First-principles data

crystal, case, theory, remark, transition-state energy (relative to the free gas and the empty glass) [eV]
densified amorphous SiO2, "reaction Si-O + H2 → Si-H + H-O of one molecule with one Si-O bond, lowest found in a search over such bonds", r²SCAN on r²SCAN+rVV10 geometries, "barely checked against measurements; the glass is a bond-switching model; probably about 0.2 eV too low, to judge by coupled cluster on molecules", 1.82